Simulation summary

Li4ScNbN4 [P2/m] / PBEsol / average distance from the Sc site to its 6 nearest neighbors 2.218 Å
Ge3Sc2Se3Te3 [C2/m] / PBEsol / average distance from the Sc site to its 6 nearest neighbors 2.811 Å
ScGaO3 [C2/m] / PBE / average distance from the Sc site to its 6 nearest neighbors 2.138 Å
InScO3 [C2/m] / PBE / average distance from the Sc site to its 6 nearest neighbors 2.163 Å
K2LaScTe4 [C2/m] / PBEsol / average distance from the Sc site to its 6 nearest neighbors 2.966 Å
Sc2Sb2SeTe5 [Cm] / PBEsol / average distance from the Sc site to its 6 nearest neighbors 2.917 Å
LaY2ScO6 [Cm] / PBE / average distance from the Sc site to its 6 nearest neighbors 2.212 Å
Zn2ScAl3O8 [Cm] / PBE / average distance from the Sc site to its 6 nearest neighbors 2.147 Å